[r2SCAN meta-GGA] strontium cobalt zinc phosphide (SrCoZnP) (P4/nmm, No. 129): unit-cell parameter a = 3.781 Å, c-axis length = 11.19 Å
[r2SCAN meta-GGA] calcium chromium boride (CaCr2B6) (Immm, No. 71), point defect Mo_Cr, 1 out of 6: electronic DOS in a window of about ±0.4 eV centered on the Fermi energy = 0.393 states/eV per atom
[DFT (PBEsol)] Sr2H3B5O11 (C2, No. 5), point defect B_i[0], 42 atoms/cell: total spin moment per cell = 1 Bohr magnetons, maximum spin magnetic moment on a single atom = 0.167 Bohr magnetons
[HISS] BaZnAl3 intermetallic, (100)-oriented slab, film thickness ~13 Å: E_vac − E_F = 3.6 eV
[r²SCAN+rVV10] lanthanum nickel aluminum germanide (La2Ni3AlGe4) (P-4m2, No. 115): electronic DOS in a window of about ±0.4 eV centered on the Fermi energy = 0.384 states/eV per atom
[r2SCAN meta-GGA] LaYInGa intermetallic (P4mm, No. 99), (110) slab, 10.4 Å thin film: mean nearest-neighbour (NN) spacing = 3.159 Å, z_max − z_min of the slab's atomic positions = 8.192 Å, shortest interatomic distance = 3.058 Å
[r2SCAN meta-GGA] copper silver bismuth oxide (CuAgBiO3) (Pc, No. 7): elastic Debye temperature θ_D = 252.0 K
[HSE06 hybrid DFT] Ga3P2As (C2/m, No. 12), point defect P_i[0], 36-atom cell, μ_i = μ_i(pure element) (remark: doubtful: it includes the strain energy of another functional's geometry): E_form = 3.3 eV